DFT results

When Sc$_5$Pt$_2$Bi (I4/mcm) is calculated with r2SCAN, the shear modulus μ is 17 GPa and the modulus of elasticity is 46 GPa.
When the (101) surface of DyAsTe (Pnma) is calculated with r2SCAN+rVV10, the specific surface energy is 0.9 J m-2.
We ran r2SCAN on GeSe$_2$ (germanium diselenide) (Pa$\bar{3}$) and found that its net magnetization is 0.0 μB per atom.
When Hf$_5$C$_4$O (C2/m) is calculated with r2SCAN, the incompressibility is 240 GPa.
We ran r2SCAN on RbBaMn4As4 (P4/mmm) and found that its ΔE$_f$ is -0.8 eV/atom.
When BiInSe$_3$ (R3m) is calculated with AMSET (on HSE06's bands), the electron mobility (μ$_e$) in the PD is 63.6 cm² V⁻¹ s⁻¹ and the hole drift mobility in the photodiode is 45.3 cm² V⁻¹ s⁻¹.
We ran r2SCANh on BaPd$_2$S$_4$ (P2$_1$/m) and found that its static dielectric constant κ is 13.
We ran r2SCAN+U on Cu$_{11}$Mn$_{13}$O$_{32}$ (R3) and found that its volumetric mass density is 5.56 g/cm³ and its signed distance to the hull of all other phases (positive above) is 14 meV atom⁻¹.
When ordered CdTe$_{0.875}$Se$_{0.125}$ (F$\bar{4}$3m) is calculated with r2SCAN, the computed Kane parameter E$_p$ for the transition across the lowest direct bandgap is 8.54 eV.
When TaVC (P3m1) is calculated with r2SCAN, for the best-conducting or the mean polarisation (remark: above a zero of ε1 at 0.35 eV that is too damped to count), the E$_{pl}$ of the lowest plasmon mode (best-conducting or average polarization) is 11.81 eV.
We ran r2SCAN+rVV10 on Ga$_2$BiP (I$\bar{4}$2d) and found that its incompressibility is 63 GPa.
We ran AMSET (on r2SCAN's bands) on BaIn$_2$Te$_4$ (Cccm) and found that its electron mobility (μ$_e$) in the PD is 92.0 cm² V⁻¹ s⁻¹ and its hole drift mobility in the photodiode is 17.6 cm² V⁻¹ s⁻¹.
When calcite-type aluminum orthoborate (temperature: 300) is calculated with Boltzmann equation in PET-MAD, on a structure that the potential relaxed and DFT didn't, the mean lattice thermal conductivity κ$_L$ at 300 K (BTE, machine learning potential) is 40.58 W/(m·K), the lattice thermal conductivity along the most conductive direction at 300 K from the Boltzmann transport equation with a machine-learned potential is 41.03 W/(m·K), the MLIP-BTE phonon thermal conductivity at 300 K, minimised over all directions is 39.70 W/(m·K), the ratio of maximum to minimum directional lattice thermal conductivity at 300 K from the Boltzmann transport equation with a machine learning interatomic potential is 1.03, the average isotopically pure lattice thermal conductivity at 300 K (BTE, machine-learning potential) is 41.16 W/(m·K) and the MLIP-BTE average phonon linewidth normalized by frequency at 300 K is 0.59 %.
We ran r2SCAN on Sr$_2$GeO$_4$ (strontium orthogermanate) (P$\bar{3}$m1) and found that its ΔE$_f$ is -2.6 eV/atom.
When a (0001) slab of Na$_4$CdP$_2$ (R$\bar{3}$m) is calculated with r2SCAN, the specific surface energy is 0.2 J m-2.
We ran r2SCAN on Y$_3$CBi (Cmmm) and found that its volumetric mass density is 6.66 g/cm³, its signed distance to the hull of all other phases (positive above) is -4 meV atom⁻¹, its cohesive energy (E$_{coh}$) is 5.16 eV/atom and its density of states at the Fermi level is 0.50 per eV per atom.
When Sr10Fe10O29 (Pmmm) is calculated with r2SCAN+U, the proportion of the positive part of the thermal expansion coefficient α at 300 K cancelled by phonons with Grüneisen parameter γ < 0, from r2SCAN with a Hubbard U correction is 0.00 %, the α$_V$/3 (r2SCAN+U, full QHA, 300 K) is 14.8 ppm/K, the maximum directional thermal expansion coefficient at 300 K (r2SCAN+U) is 14.7 ppm/K, the lowest eigenvalue α$_{min}$ of the thermal expansion tensor (r2SCAN+U, T = 300 K) is 12.5 ppm/K and the r2SCAN+U linear CTE along the least expanding axis at 300 K is 12.5 ppm/K.
We ran r2SCAN on Mg2ZrSn (P4/mmm) and found that its intermediate principal plasma energy normalized to the largest is 1, its planar-surface α$_s$ is 48 %, its T$_{vis}$ (daylight, 10 nm thick film) is 31 %, its −Re(ε)/Im(ε) at a wavelength of 633 nm is 0.00, its R at 633 nm is 51 % and its difference in %R between polarizations (λ = 633 nm) is 15 points.
We ran r2SCAN+rVV10, for one domain at 0 K on Ca3Ga4O9 (Cmm2) and found that its absolute c-axis piezoelectric strain coefficient d$_{33}$ is 0.8 pC/N.
We ran r2SCAN on orthorhombic germanium(IV) sulfide (Fdd2) (gap: HSE06, wavelength: 589, thickness: 500) and found that its computed Kane parameter E$_p$ for the transition across the lowest direct bandgap is 0.05 eV.
When Ni$_3$Cu$_5$ (R$\bar{3}$m) is calculated with r2SCAN, the volumetric mass density is 9.26 g/cm³, the signed distance to the hull of all other phases (positive above) is 14 meV atom⁻¹, the cohesive energy (E$_{coh}$) is 4.16 eV/atom and the density of states at the Fermi level is 0.54 per eV per atom.
When NbRhSb (Pnma) is calculated with r2SCAN, the ΔE$_f$ is -0.4 eV/atom.
We ran r2SCAN on Hf$_3$ZrN$_3$ (I$\bar{4}$3m) and found that its shear modulus μ is 113 GPa and its modulus of elasticity is 290 GPa.
We ran r2SCAN, of the electrons alone, at long wavelengths on Li$_2$CdSnS$_4$ (Pmn2$_1$) and found that its n$_{max}$ − n$_{min}$ is 0.095 and its refractive index is 2.140.